First-principles data

MnIn2TiO6 [R3]
functional: r2SCAN+U
bulk modulus K: 167 GPa